First-principles data

compound, symmetry, system, theory, remark, result
short-circuited Al(111)/wurtzite Al0.67Sc0.33N(0001)/Al(111) capacitor, -, "8 cation planes thick, ordered alloy with zigzag chains of the rarer cation, fcc Al strained to fit the film, abrupt single-domain model, with 1/3 N removed and 1/3 O added for each outermost cation at its top interface, polarized toward the top interface, at the interface that the polarization points toward", r²SCAN+rVV10, not checked against measurements; an electrode reconstructed, "interplanar distance from the film's interfacial cation layer to the nearest electrode plane 2.56 Å; corrugation of the electrode plane nearest the film 0.09 Å; σ_Bader (electrode half next to the interface) -3.14 e/nm²; avg. Bader charge, outermost film N -2.28 e; avg. Bader charge, outermost film O -1.63 e; maximum height of the film's N atoms above its outermost cation plane -0.64 Å"
product-side complex on the gas-phase ligand-exchange pathway from HfCl4 + AlI3 to HfCl3I + AlClI2, -, spin singlet, PW6B95-D3(BJ)//ωB97X-D3(BJ), not checked against measurements, relative enthalpy at 298 K (vs. separated reactants) -96.3 kJ mol⁻¹
NH2-terminated AlN(0001) with NH3 replacing NH2 on one in four of the top Al atoms, -, "surface N atom (bonded to 3 H and Al; donating an H bond to Cl, donating 2 H bonds to N; 0.1 Å below the adsorbate-free surface's top heavy atom) beside reacted HCl (split into Cl (with no bond to the surface) and H (on N)), surface concentration Γ = 1.00 nm⁻²", PBEsol ΔSCF on r²SCAN+rVV10 geometries, "its lab check passed, but had no case like this; the slab has an unscreened polarization field; the slab's own field lowers the top's lines by roughly 0.55 eV against the substrate's; other products may be lower", "N 1s BE (vs. E_vac of the adsorbate-free surface, one-point calibration to experiment) 402.88 eV; XPS chemical shift of N 1s from the substrate component 2.04 eV"
the gas-phase dissociative electron attachment e⁻ + TaCl3(NEtMe) → TaCl2(NEtMe)⁻ + Cl, -, -, B2GP-PLYP-D3(BJ)//ωB97X-D3(BJ), not checked against measurements; a ground state's spin is unsure, thermochemical threshold at 0 K 3.85 eV
H3O⁺-assisted cleavage of the Si-Si bond in the silicon model cluster SiH(SiH3)2-SiH3 by HF in water, -, "associative reaction path, 1 M etchant as a preformed complex, 3 added explicit waters", ωB97M-V/SMD//B3LYP-D4, this method missed its lab check, gas-phase electronic term ΔE‡_gas of the Gibbs energy of activation at 25 °C 232.9 kJ mol⁻¹; continuum solvation term of the activation Gibbs energy ΔG‡ at 25 °C -145.5 kJ mol⁻¹; ZPE part of the Gibbs barrier (25 °C) 6.6 kJ mol⁻¹; thermal correction to ΔH‡ at 25 °C (ZPE not included) 1.8 kJ mol⁻¹; −TΔS‡ at 25 °C 50.0 kJ mol⁻¹
wurtzite gallium mononitride, P63mc, "N on the Ga site (N_Ga), charge -1, spin 1/2, about Cs symmetry, nucleus: Ga with 4 N at 1.92 to 1.99 Å, 2.75 Å from the atom with the most spin, mean of 2 alike", HSE06, -, nuclear quadrupole coupling constant (NQCC) of gallium-69 15.4 MHz; asymmetry of the EFG tensor 0.53; spin density integrated over the atom's Voronoi cell 0.023 electrons; PAW-sphere s spin population of the atom 0.009 electrons; integrated p spin density inside the atomic PAW sphere 0.013 electrons; d contribution to the site's PAW-sphere spin magnetisation 0.004 electrons
O vacancy near the interface of SiO2 on relaxed Si0.25Ge0.75(001), -, "0.1 Å into the Si0.25Ge0.75 from interface 1, total charge 0, reaction: Si-Si + H2O → Si-OH + H-Si", r2SCAN, one path at one site in one model; not checked against measurements, "ΔE_IS vs. neutral site + H2O(g) -0.10 eV; saddle-point energy relative to the neutral site and H2O at infinite separation 1.97 eV; final-state energy on the reaction path, measured from the unreacted neutral site and isolated H2O 0.16 eV"
"initially bare Pd(110), after adsorbing 14.0 Cl per nm²", -, "reaction Cl(g) → Cl(surface), 0.86 nm² cell", r²SCAN+rVV10, "this method missed its lab check; a rebuilt layer, which a real surface needn't reach; its electronic state is in doubt; r2SCAN+rVV10's magnetism here may be an artefact", "cumulative average reaction energy up to this coverage, starting from zero -2.79 eV"
amorphous Ga-Zn oxide (Ga:Zn = 1:1), -, "Zn atom (neighbours O at 1.98, 2.00, 2.05 and 2.16 Å; H at 1.76 Å; nearest metal Ga at 3.05 Å; 1.76 Å from the defect) at interstitial H (charge 0; as H on metal; nearest metals Zn at 1.8 Å, Ga at 2.6 Å, Ga at 2.7 Å, Ga at 2.8 Å and Ga at 2.9 Å)", LAK on r²SCAN geometries, a learned potential made the glass; this form is never the stable one in HSE06, integrated s spin density within the atom's PAW sphere -0.002 electrons; p component of the local spin magnetization in the PAW sphere 0.012 electrons; net spin of d character in the atom's projector augmented-wave sphere 0.071 electrons
amorphous In-Ga-Zn oxide (In:Ga:Zn = 1:1:4), -, "In atom (bonded to 6 O; 3.82 Å from the defect) at an O vacancy holding one H (charge +1; as H on metal; the missing O was bonded to 1 In and 3 Zn; nearest metals Zn at 1.7 Å, Zn at 1.9 Å, In at 2.2 Å, Zn at 2.5 Å and Ga at 3.6 Å)", r2SCAN, "not checked against measurements; a learned potential made the glass; without the cell's charged background, about 0.2 eV higher per unit of positive charge; with the core hole its sign may differ", "initial-state In 1s core-level shift (CLS) from the mean In binding energy in the defect-free film -0.25 eV; In 1s binding energy shift in the initial-state approximation, relative to the same atom without the defect 0.04 eV"
Al3Ta, I4/mmm, "Al vacancy, site of multiplicity 4 and symmetry -4m2, D022 structure", RPBE + dilute-defect thermodynamics with r²SCAN vibrations, the same calculation in r2SCAN missed its lab check on diffusion in compounds, "lg c_d at thermal equilibrium, 400 °C, stoichiometric material, c_d per lattice site -13.4; log₁₀ of the thermal-equilibrium defect concentration per lattice site at 400 °C for an 0.2 at.% Al excess -15.2; log₁₀ of the thermal-equilibrium defect concentration per lattice site at 400 °C for an 0.2 at.% Ta excess -12.0"
gaseous IrHCl4, -, -, PW6B95-D3(BJ)//ωB97X-D3(BJ), "the singlet is spin-contaminated, so the true gap may be twice this; strong spin-orbit coupling is left out", E_S − E_T 16.7 kJ mol⁻¹